At the AM05 level, Mo2AlN [P63/mmc] (on the lattice of Mo2CrN) shows a theoretical bandgap of 0.00 eV. According to HISS, Cu3CS4 [I-42m] (uniaxially strained by +1% along [001], zero transverse strain) has a theoretical bandgap of 0.00 eV. According to DFT-HSE06, CuO [Cmce] has a theoretical bandgap of 0.00 eV. At the PBEsol+SOC level, VMnFeMg [F-43m] (remark: doubtful) shows a theoretical bandgap of 0.00 eV. At the DFT-HSE06 level, CoRu2Ni2 [I4mm] shows a theoretical bandgap of 0.00 eV. According to DFT-HSE06, Mg3P2O8 [Cmce] has a theoretical bandgap of 7.10 eV. According to DFT-r2SCAN, SrRu2SiP [I4mm] has a theoretical bandgap of 0.00 eV. At the DFT (LDA) level, SrIr2B2 [Fddd] (+3% equibiaxial strain in (001)) shows a theoretical bandgap of 0.00 eV. At the DFT (LDA) level, Fe4CoAl2 [R-3m] (at 4 GPa) shows a theoretical bandgap of 0.00 eV. According to revTPSS, CaPdGaGe [R3m] has a theoretical bandgap of 0.00 eV. According to BEEF-vdW, Sn2GeSi [I-42d] has a theoretical bandgap of 0.00 eV. At the SCAN level, ZrTiTa2N4 [Pmm2] (+2% equibiaxial strain in (001)) shows a theoretical bandgap of 0.00 eV.